DFT results

* methylated amorphous SiO2 (a model of SiOCH), with 2.8 Si-CH3 and 1.4 OH per nm², reaction O-H* + Ru(EtCp)2 → O-Ru(EtCp)* + EtCpH (Ru(EtCp)2 = bis(ethylcyclopentadienyl)ruthenium) at a full inhibitor layer of pivalic acid (bound by tBuCOOH + OH* → C5H9O2* + H2O; 0.7 per nm²), 1.45 nm² cell: r²SCAN+rVV10 (remark: one patch of a glass that a learned potential made; the slab may have a lower form) H–C distance of the forming or breaking bond in the activated complex 1.36 Å, Ru–O distance of the forming or breaking bond in the activated complex 2.14 Å, O–H distance of the forming or breaking bond in the activated complex 1.26 Å, shortest reacting Ru–C distance at the TS (of 5) 2.16 Å, longest of the 5 reacting Ru–C distances at the transition state 3.01 Å